DFT results

compound	symmetry	method	result	experiment
ZrGeO4	No. 119	M08-HX	calculated direct band gap 8.778 eV	-
Al2Cu3	No. 166	GGA-PBEsol	calculated energy gap 0.0 eV	Al2Cu3 (δ): band gap = 0 eV (metallic, no gap)